First-principles data

[HSE06] tin monoxide (SnO) in Pmn21: calculated Eg (direct) = 2.804 eV; vs experiment: SnO (P4/nmm): smallest direct gap 2.27 eV
[PBE0] ordered Cs0.5Rb0.5Cl in P-3m1, +3% biaxial strain in the (0001) plane, other dimensions held: calculated Eg (direct) = 6.844 eV
[optB88-vdW] Cs2AgAlCl6 in Fm-3m: calculated Eg (direct) = 2.293 eV
[PBE] HfSnO4 in P-4m2, at 3 GPa: calculated Eg (direct) = 1.982 eV
[LDA] wurtzite cadmium sulfide in P63mc, +1.6% biaxial strain in the (0001) plane, other dimensions held: calculated Eg (direct) = 0.974 eV; vs experiment: unstrained CdS (P63mc): band gap 2.4 eV (bulk)
[PBE] ordered GeS0.5Se0.5, 2D form, -1% biaxial strain in its plane: calculated Eg (direct) = 1.447 eV
[PBE0@PBE] ordered Sn0.125Ge0.875S0.25Se0.75 in Pm, -0.8% biaxial strain in the (001) plane: calculated Eg (direct) = 1.828 eV
[GFN1-xTB (tight binding)] Si2C3 in I-4m2, -1.2% uniaxial strain along [001]: calculated Eg (direct) = 2.214 eV